Simulation summary

crystal	system	theory	remark	result
free-standing (111) slab of polar orthorhombic (Pca21) ZrO$_{2}$ with 6 cation layers	polar axis c, with 1 × (OH⁻ added on the positive face and H⁺ added on the negative face), doped with 1 Si for Zr per 46 Å² cell, dopants in the outermost cation layer at the polarization's negative face	r2SCAN+rVV10	not checked against measurements; includes a lasting rearrangement of the host	solution energy (taking up α-cristobalite and giving off monoclinic ZrO2) 0.722 eV per Si
a free-standing (111) film of 6 cation layers cut from polar orthorhombic (Pca21) Hf0.5Zr0.5O2	polar axis c, Hf and Zr in alternate planes, 1×2 cell, with 2 × (OH⁻ added on the positive face and H⁺ added on the negative face), doped with 1 Si for Hf per 91 Å² cell, dopants in the outermost cation layer at the polarization's negative face	PBEsol on r2SCAN+rVV10 geometries	not checked against measurements	solution energy (taking up α-cristobalite and giving off monoclinic HfO2) 0.669 eV per Si